According to WC, Pd3Ti2 in #12 (remark: doubtful: it includes the strain energy of another functional's geometry) has an E_form of -0.60 eV atom⁻¹.